Simulation summary

When a rutile TiO2 supercell (16 formula units) with 1 Sr and 2 Ta substituting for Ti atoms (minimum-energy configuration among those examined, no residual stress, sp. gr. P1, rutile parent-cell axes (a ≤ b)) is calculated with PBEsol on r2SCAN+rVV10 geometries (remark: not checked against measurements; the rutile cell can't hold a distortion that may lower it), the mean Z*aa(Ta) is 7.53 e, the avg. Ta Born effective charge (BEC, bb component) is 7.77 e, the mean Born effective charge Z*cc of Ta is 8.19 e, the mean Z*aa(O) is -2.95 e, the avg. O Born effective charge (BEC, bb component) is -2.97 e and the mean Born effective charge Z*cc of O is -3.50 e.